| Compound | Space group | Theory | Remark | Result |
|---|---|---|---|---|
| Al$_{2}$As$_{2}$GaInSb$_{2}$ | Pm | GW (G0W0@r²SCAN) | - | theoretical band gap 0.87 eV |
| GeHgSe | Pmn2$_{1}$ | DFT (LDA) | - | volume 23.4 Å³ per atom |
| CsLiMgO$_{2}$ | C2/m | MACE-MPA-0 (machine-learned potential) | without LO-TO splitting | top optical phonon 547 cm⁻¹ |
| Cs₃KRb₂Au₃Br₃ | No. 8 | DFT (r2SCAN) | - | lowest optical phonon at the zone centre (negative if imaginary) 30.00 cm⁻¹; mean electronic relative permittivity 3.007; long-wavelength refractive index (mean over directions) 1.734 |